Simulation summary

Q: What does r2SCAN give for CdInSnS4 (Imma)?
A: The shortest Cd–S bond length is 2.53 Å, the shortest In–S bond length is 2.63 Å and the shortest Sn–S bond length is 2.69 Å.

Task: estimate the r2SCAN result for Ta4CoSi (P4/mcc).
Answer: absolute value of the nuclear quadrupole coupling constant of cobalt 27.0 MHz, highest Co NQR frequency 5.79 MHz, principal EFG component V_zz at the Si site 3.59 ×10²¹ V/m² and quadrupole asymmetry parameter for silicon 0.00

Q: What does r2SCAN give for MnAu8Zn6 (R-3)?
A: The abs(m_spin) on Mn (SOC) is 4.27 Bohr magnetons.

Task: estimate the r2SCAN result for TiRhCuGa (F-43m).
Answer: real part of the relative permittivity at 633 nm 1.0 and imaginary part of the dielectric constant at a wavelength of 633 nm 24

Task: estimate the r2SCAN result for RbNiU2S4 (Cmcm).
Answer: absolute value of the nuclear quadrupole coupling constant of nickel 19.5 MHz and highest Ni NQR frequency 9.74 MHz

Q: What does r2SCAN shifted to the HSE06 gap give for CaPu4O12 (C2/m)?
A: The refractive index extrapolated to infinite wavelength is 2.27, the optical dielectric constant is 5.15, the real refractive index (589 nm) is 2.78, the optical anisotropy Δn in the long-wavelength limit is 0.306, the birefringence at 589 nm is 0.749 and the optical absorption edge at 1 μm⁻¹ (direct transitions only) is 2.13 eV.

Task: estimate the r2SCAN shifted to the HSE06 gap result for AgCdRhF6 (P42nm).
Answer: optical absorption edge at 1 μm⁻¹ (direct transitions only) 3.44 eV, theoretical absorption onset energy minus bandgap 0.14 eV, optical absorption edge at 10 μm⁻¹ (direct transitions only) 3.78 eV, direct contribution to the absorption coefficient at 589 nm 0.00 per μm and η_max of an ideal 0.5 μm thick solar cell (direct transitions only) 1.5 %

Task: estimate the r2SCAN+rVV10 result for RbBa2USe5 (Immm).
Answer: average volume per atom 36 Å^3/atom

Q: What does r2SCAN give for CaScIn (Pnma)?
A: The 450 nm reflectance is 49 %, the 550 nm reflectance is 60 %, the 633 nm reflectance is 58 % and the 650 nm reflectance is 58 %.

Q: What does r2SCAN+U give for Ba5Mn5O14 (Ama2)?
A: The m_e* is 23.00 m_0.

Task: estimate the r2SCAN result for PdAuZn5 (P4/mmm).
Answer: Pd-4d N(E_F) per eV per Pd atom 0.16, Au-5d N(E_F) per eV per Au atom 0.040 and Zn-3d N(E_F) per eV per Zn atom 0.006

Task: estimate the r2SCAN+rVV10 result for UHCl6 (P-1).
Answer: E_hull 14 meV per atom, atomization energy per atom 3.65 eV atom⁻¹, ρ 3.62 g/cm3 and E_form (SOC) -1.636 eV atom⁻¹

Q: What does r2SCAN give for Rb3AuS2 (R-3c)?
A: The E_g (r2SCAN, no SOC) is 2.70 eV.

Task: estimate the r2SCAN result for HfCo4Ag (F-43m).
Answer: Drude plasma frequency 4.08 eV, RMS Fermi velocity 2.83 ×10⁵ m/s, ρλ 10.0 ×10⁻¹⁶ Ω m² and degree of spin polarization of the current 38 %

Q: What does r2SCAN give for AgCuAs2O6 (C2/c)?
A: The E_hull is 97 meV per atom, the atomization energy per atom is 3.90 eV atom⁻¹ and the ρ is 4.98 g/cm3.

Task: estimate the r2SCAN result for AgCd2(PO4)2 (P-1).
Answer: splitting between the top valence band and the next same-spin band 0.67 eV